DFT results

compound & case & method & remark & E$_{bind}$ (> 0 if bound) relative to interstitial H 4.7 Å into amorphous HfO$_{2}$, E$_{F}$ at VBM (a-InGaZn$_{4}$O$_{7}$) [eV] & E$_{b}$ (positive if bound) vs. interstitial H 4.7 Å into amorphous HfO$_{2}$, E$_{F}$ at mid-gap of amorphous InGaZn$_{4}$O$_{7}$ [eV] & binding energy (positive if bound) relative to interstitial H 4.7 Å into the amorphous HfO$_{2}$, Fermi level at the CBM of amorphous InGaZn$_{4}$O$_{7}$ [eV] \\
\hline
O vacancy with added H near the amorphous HfO$_{2}$/amorphous InGaZn$_{4}$O$_{7}$ interface & 1.0 Å into the a-HfO$_{2}$ from interface 1 & r²SCAN & one site in one model; the defect moves or rebonds away from this site; a lower structure may be missing; the passivant doesn't stay bonded at the defect; includes a wider rearrangement of the stack; its depth differs with its charge; not checked against measurements & -1.02 & -1.02 & -1.02 \\